Computed values

According to r2SCAN+rVV10, an unsupported (111) nanosheet comprising 6 cationic layers of m-Hf$_{0.5}$Zr$_{0.5}$O$_{2}$ (P21/c) (Hf/Zr alternating plane by plane, clean surfaces, 2 substitutional La at Hf sites with 1 O vacancy in a 49 Å² lateral cell, dopants in the surface cation layer) (remark: this method missed its lab check) has a dopant segregation energy (mid-film reference, negative when segregation is favored) of -1.625 eV per La.